Simulation summary

[HSE06+D3] CO [Pnma, #62]: ΔH_f = -0.35 eV atom⁻¹